Simulation summary

When tetragonal UNiAs2 (P4/nmm) is calculated with r2SCAN meta-GGA, the D(EF) with spin-orbit interaction is 0.57 per eV per atom.